DFT results

Compound & Space group & System & Functional & Remark & Result \\
\hline
CdClI & P2_1/m, monoclinic & +1.2% uniaxial deformation along [001] & GLLB-SC & doubtful & directional harmonic mean hole mass ⟨1/m_h*⟩⁻¹ 0.767 m₀ \\
C9H5N & P-1 & at 1 GPa & HLE16 & doubtful & directional harmonic mean hole mass ⟨1/m_h*⟩⁻¹ 4.990 m₀ \\
MgSc2SiO6 & R-3, rhombohedral & - & optB88-vdW & doubtful & directional harmonic mean hole mass ⟨1/m_h*⟩⁻¹ 2.391 m₀ \\
YGaH4F2 & I4/mmm, tetragonal & - & r2SCAN & doubtful & directional harmonic mean hole mass ⟨1/m_h*⟩⁻¹ 0.522 m₀ \\
KSnAs & P6_3mc, hexagonal & (10-10) in-plane biaxial strain of +1% & r2SCAN & - & directional harmonic mean hole mass ⟨1/m_h*⟩⁻¹ 0.373 m₀; energy relative to the unstrained structure 1.065 meV per atom; direction-averaged in-plane stress σ_ip (positive for tension) 0.560 GPa \\
PbLa2Nb2O9 & I4/mmm & - & PBEsol & - & directional harmonic mean hole mass ⟨1/m_h*⟩⁻¹ 0.969 m₀ \\
R-Nb2O5 & C2/m & - & PBEsol & - & directional harmonic mean hole mass ⟨1/m_h*⟩⁻¹ 1.933 m₀ \\
LiTaS3 & Pnma, orthorhombic & - & r2SCAN & - & directional harmonic mean hole mass ⟨1/m_h*⟩⁻¹ 0.926 m₀ \\